Calculated properties

K2MgSnS4 (I-42m) by PBEsol -> static permittivity 8.5
KScTe2 (No. 194) by r2SCAN -> static permittivity 14.2